1. Ni3Ag6InSb (Cm), -1% uniaxial strain along [010]: HSE06 hybrid DFT cell volume per atom 16.3 Å³/atom
2. GeSiC (Ima2): DFT-LDA cell volume per atom 13.2 Å³/atom